Calculated properties

SrAgSn [No. 194] by MACE-MPA-0 (machine-learned potential) → formation energy -0.5 eV/atom
W3Te4S2 [No. 1] by MACE-MPA-0 (machine-learned potential) (remark: doubtful: it includes the strain energy of another functional's geometry) → formation energy -0.3 eV/atom
Sr2As2O2Te3 [No. 12] by PBEsol+D3(BJ) (remark: doubtful: it includes the strain energy of another functional's geometry) → formation energy -1.3 eV/atom
BaLaPd2Ga2 [No. 164] by r2SCAN+SOC → formation energy -0.7 eV/atom
Mo2MnVPt4 [No. 65] by N12 → formation energy -0.3 eV/atom
Ti4AgSiN2 [No. 187] by PET-OMat-S (machine-learned potential) → formation energy -1.1 eV/atom
La2CuSi [Fm-3m] by MACE-MPA-0 (machine-learned potential) → formation energy -0.4 eV/atom
TiAgSn [No. 194] by r2SCAN+SOC → formation energy -0.1 eV/atom
RbK2H2F [No. 139] by LDA → formation energy -1.1 eV/atom
PdPtTe10 [No. 2] by r²SCAN → formation energy -0.1 eV/atom
Hf2ZrGeO8 [No. 82] by PBEsol → formation energy -3.1 eV/atom
Cs6OTe2 [No. 164] by SevenNet-l3i5 (machine-learned potential) → formation energy -1.0 eV/atom